We ran HSE06+D3 on LiNbMoS4 in P2/m, no. 10 and found that its formation enthalpy is -1.29 eV/atom.

When Ba3ScBiSb2 in C2/m, no. 12 is calculated with HSE06, the computed minimum direct band gap is 1.48 eV.

We ran r2SCAN on ZrNbSn in I4/mmm, no. 139 and found that its formation enthalpy is -0.47 eV/atom.

We ran r2SCAN0 on SrPrIO6 in P-31c and found that its average volume per atom is 15.5 Å^3/atom.

We ran HSE06 on Hf4WO11 in C2, no. 5 and found that its net magnetic moment μ is 0.00 μB per atom.

We ran r2SCAN on LaZrN2 in R-3m, no. 166 and found that its optical transmission window width above the lowest-energy plasmon is 0.15 eV, its spectral bandwidth of optical hyperbolicity is 0.00 eV, its C*_ab is 31, its L* is 43, its a* is 29 and its CIE b* is -9.

We ran r2SCAN on Cs3KGe in I-43m, no. 217 (wavelength: 555, thickness: 200) and found that its minimum plasma frequency over polarization directions is 1.54 eV, its intermediate-to-maximum principal plasma frequency ratio is 1, its optical transmission window width above the lowest-energy plasmon is 0.00 eV, its R at 555 nm is 18 %, its plasmonic FOM (−Re ε/Im ε) at 555 nm is 0.00 and its L* is 48.

We ran r2SCAN on SmMnSbO in P4/nmm, no. 129 (remark: 4f moments left out) and found that its maximum on-site magnetic moment is 4.02 μ_B, its J_s is 0.00 T and its FM stabilisation energy against the most favourable competing order is -346 meV per magnetic atom.

We ran PBEsol on Sc4SbI5 in C2/m, no. 12 and found that its net magnetic moment μ is 0.00 μB per atom.

When the (10-1) surface of CuGaGeSiAs2P2 in P1, no. 1 is calculated with r2SCAN (remark: may be polar), the surface energy σ is 1.01 J/m^2.

We ran r2SCAN on NaAuO2 in Cmcm, no. 63 and found that its density ρ is 7.16 g/cm3, its decomposition energy ΔE_d (compound minus competing phases) is 52 meV/atom and its E_coh per atom is 3.37 eV/atom.

When ZnBe2Te3 in P63mc is calculated with r2SCAN, the formation enthalpy is -0.47 eV/atom.

We ran r2SCAN on HfTiSnO6 in P2_1/c, no. 14 and found that its bulk modulus B_0 is 196 GPa.

When CuAu-ordered CuAlSe2 in P-4m2 (temperature: 300) is calculated with Boltzmann equation in r2SCAN, the average lattice thermal conductivity at 300 K from the Boltzmann transport equation with r2SCAN is 8.10 W/(m·K), the κ_lat along the lowest-conductivity axis (T = 300 K, BTE, r²SCAN) is 6.73 W/(m·K), the max/min LTC anisotropy at 300 K (DFT-r2SCAN + BTE) is 1.31, the mode-averaged phonon linewidth normalized by frequency at 300 K with the r2SCAN meta-GGA is 1.6 % and the r2SCAN BTE coherent share of κ_lat at 300 K is 1.00 %.

When half-Heusler ZrCoSb is calculated with r2SCAN, the average volume per atom is 18.6 Å^3/atom.

When HgZn2Sb3 in P21/c is calculated with r2SCAN, the decomposition energy ΔE_d (compound minus competing phases) is 57 meV/atom.